Calculated properties

Ta2Mo2SeTe7 (space group Pm), +2.25% equibiaxial strain in (001) | r2SCAN+rVV10 | maximum first-shell bond length around tellurium: 2.897 angstrom | out-of-plane strain normal to (001): -2.150 %
Hg2ZnTe3 (space group Imm2), +3% [010] uniaxial strain | PBE | maximum first-shell bond length around tellurium: 2.907 angstrom | mean transverse normal strain: -0.914 %
empressite (AgTe) | PBE | maximum first-shell bond length around tellurium: 3.412 angstrom
GeSc2Se2Te2 (space group Imm2) | LDA (remark: doubtful) | maximum first-shell bond length around tellurium: 2.924 angstrom
Hf2Sn2S7Te (space group Cm), under an applied pressure of 2 GPa | r2SCAN | maximum first-shell bond length around tellurium: 2.924 angstrom | volumetric strain: -4.272 %
CdHg2Te3 (space group C2), +1.5% [100] uniaxial strain | PBE | maximum first-shell bond length around tellurium: 2.964 angstrom | mean transverse normal strain: -0.702 %
HfSeTe (space group C2/m), -1% [010] uniaxial strain | PBE+D3(BJ) | maximum first-shell bond length around tellurium: 2.886 angstrom | mean transverse normal strain: 0.172 %
Pb5Sn5S6Te4 (space group Cm), +1.2% equibiaxial strain in (100) | PBEsol | maximum first-shell bond length around tellurium: 3.365 angstrom | out-of-plane strain normal to (100): -0.236 %